[DFT (r2SCAN)] interstitial N at the coincidence interface of Si-terminated NiSi2(111) with O-terminated α-quartz SiO2(0001), solute at its lowest-energy site, one per 0.88 nm², with SiO2 strained 2.4% and 2.4% to fit a 7:4 surface-cell match at 19.1° rotation (remark: an idealized interface, with no sites tried inside the SiO2; the partner has distorted): shortest N-Si distance from the solute = 1.73 Å, Bader charge of the N solute = -2.36 e, Voronoi volume of the N solute = 12.4 Å³